Calculated properties

Crystal & Symmetry & Functional & Result \\
\hline
cesium zinc phosphide CsZn4P3 & P4/mmm & r2SCAN shifted to the HSE06 gap & refractive index at 589 nm (E ⊥ c) 3.32; c-axis refractive index at 589 nm 3.18 \\
intermetallic Y3Cu3Al8 & Immm & r2SCAN & average interband ε₂ between 800 and 2500 nm 34 \\